HSE06 predicts that La2Al3LuO9 (P3m1) has a theoretical minimum vertical band gap of 4.517 eV.